Computed values

1. Sn2NbSe2Te4 (P3m1): rev-vdW-DF2 electronic density of states near the Fermi level (within about 0.2 eV) 0.550 states/eV per atom
2. Ni5Ge2Si3 (P2/m): LDA (VWN) electronic density of states near the Fermi level (within about 0.2 eV) 0.407 states/eV per atom